Computed values

ordered SrGa$_{1.5}$Al$_{2.5}$ (P2, no. 3), at 3 GPa by PBE+D3(BJ) => calculated band gap 0.00 eV
cubic BaSnO3 (Pm-3m) by r²SCAN => calculated band gap 1.55 eV [lab value: band gap = 3.0 eV (cubic perovskite, indirect, approximate)]